DFT results

Compound  Symmetry  System  Functional  Remark  Result
N + Ru system (two neutral atoms in free space)  -  lowest-energy electronic solution found, interaction potential in units of the bare nucleus–nucleus Coulomb energy  scalar-relativistic r²SCAN  not checked against measurements  V(r)/[Z₁Z₂e²/(4πε₀r)] at a separation of 1 Å 0.00614; V(r)/[Z₁Z₂e²/(4πε₀r)] at a separation of 1.1 Å 0.00301; V(r)/[Z₁Z₂e²/(4πε₀r)] at a separation of 1.2 Å 0.000957; V(r)/[Z₁Z₂e²/(4πε₀r)] at a separation of 1.3 Å -0.000358; V(r)/[Z₁Z₂e²/(4πε₀r)] at a separation of 1.4 Å -0.00115
amorphous InGaZnO4 of low density (5.24 g/cm³)  -  O atom (bonded to 1 In and 2 Ga; 2.79 Å from the defect) at interstitial H (charge -1; as H on metal; nearest metals Ga at 1.5 Å, Ga at 2.8 Å, Zn at 3.0 Å, Ga at 3.1 Å and Zn at 3.7 Å)  r2SCAN  not checked against measurements; a learned potential made the glass; usually not the lowest form at this charge; without the cell's charged background, about 0.2 eV higher per unit of positive charge; with the core hole its sign may differ  O 1s XPS binding energy shift (initial-state approximation) referenced to the mean of all O sites in the defect-free film -0.15 eV; ΔE_B(O 1s, initial state) with respect to the same site in the defect-free cell -0.13 eV
RuCp2 adsorbed on Ge(100)-(2×1), with one Cl on each dimer atom  -  coverage 0.78 per nm², intact  rev-vdW-DF2//r²SCAN+rVV10  not checked against measurements; the gap nearly closes, so it's sensitive to the cell and method  adsorption energy E_ads (negative = exothermic) -0.51 eV
low quartz (silicon dioxide)  -  C_O center, N↑ − N↓ equivalent to 1 μB at q = -1 and 0 μB at q = -2  HSE06  one vibration describes it poorly; such values missed their lab check  Huang–Rhys factor S for relaxation in charge state -1 from the geometry of charge state -2 21; energy of the effective phonon mode at charge -1, 1D configuration coordinate for the -1/-2 transition 77 meV; Huang–Rhys factor S for relaxation in charge state -2 from the geometry of charge state -1 35; energy of the effective phonon mode at charge -2, 1D configuration coordinate for the -1/-2 transition 63 meV; emission FWHM at 0 K for hole capture in charge state -2 0.54 eV
reaction between surface-bound ZnI and H that leaves Zn and HI adsorbed on the (111) plane of copper  -  -  harmonic transition-state theory on rev-vdW-DF2  this method missed its lab check on barriers; a lower minimum lies just before the saddle; only an estimate, as no saddle converged  log10 k_fwd (s⁻¹ per site, unit coverages) at 200 °C -1.0; log10 k_fwd (s⁻¹ per site, unit coverages) at 300 °C 1.8; log10 k_fwd (s⁻¹ per site, unit coverages) at 400 °C 3.7
gas-phase reaction InF2Cl → InF2 + Cl  -  -  PBE0-D3(BJ)  not checked against measurements  bond dissociation enthalpy (BDE) at 298 K 345.7 kJ mol⁻¹; ΔS_rxn at 298 K and 1 bar 128 J/(mol K)
substitutional fluorine impurity (F_O) in an amorphous oxide of In and Ga in the atomic ratio 1:5  -  O site originally coordinated by three Ga atoms at 1.87, 1.91 and 1.92 Å  HSE06 (relaxed in HSE06)  a learned potential made the glass; not checked against measurements; one site in one model; includes a lasting rearrangement of the glass  ΔE_rxn of O vacancy filling (½F₂ reference, charge 0 → +1, E_F = E_C, negative when favored) -4.30 eV; ΔE_rxn of O vacancy filling (½F₂ reference, charge +2 → +1, E_F = E_C, negative when favored) -4.04 eV
4H-carborundum  P6₃mc  Hᵢ center, 4H polytype, charge +1, atom: Si with 4 C at 1.86 to 1.96 Å, 3.0 Å from the defect  r²SCAN ΔSCF  such values missed their lab check; the frozen core may make Si's shifts 10 to 20% too large  Si 2p BE shift referenced to the same crystallographic site in the pristine host 1.01 eV; Si 2p XPS chemical shift vs. the mean of all silicon sites in the defect-free crystal 1.00 eV; initial-state Si 2p binding-energy shift with respect to the corresponding site in the pristine crystal 1.01 eV; final-state relaxation contribution to the Si 2p BE shift from the perfect-lattice value at the same site 0.00 eV
gaseous ScCl2  -  name: scandium dichloride  PBE0-D3(BJ)//ωB97X-D3(BJ)  not checked against measurements; not a one-electron transition, so may not be a spectrum's first strong band  vertical first electron affinity 1.49 eV; vertical detachment energy of the anion 1.49 eV
Zn-Hf co-doped wurtzite AlN with 16.7% Zn and 16.7% Hf on the cation sites  -  (0001) film, +1% biaxial strain, one Al₃₂Zn₈Hf₈N₄₈ SQS, single-domain  r2SCAN  the same calculation in r2SCAN+rVV10 missed its lab check  substrate-clamped piezoelectric constant d33,f in the out-of-plane direction 9.56 pm/V
intermediate of the gas-phase ligand exchange Rh(hfac)(CO)2 + AlH3 → RhH(CO)2 + AlH2(hfac)  -  singlet, with both the old and the new bonds; hfac: hexafluoroacetylacetonate  ωB97X-D3(BJ)  -  Rh-O bond length (bond that breaks during the reaction) 2.08 Å; Mayer bond order of the reaction's scissile Rh–O bond 0.28; Al-H bond length (bond that breaks during the reaction) 1.89 Å; Mayer bond order of the reaction's scissile Al–H bond 0.29; distance between the Rh and H atoms that become bonded in the reaction 1.63 Å; MBO(Rh–H) for the bond formed during the reaction 0.63
cubic indium sesquioxide  -  Cu_In center, In site in a shell of 6 O, mean radius 2.18 Å, charge states 0 and -1 with net moments of 2 μB and 1 μB respectively, the -1 state being metastable  r2SCAN  one charge would lose its carrier to a band; this method missed its lab check  acceptor ionization energy (0/-) 1.69 eV; trap depth E_c − E_t (0/-) -0.02 eV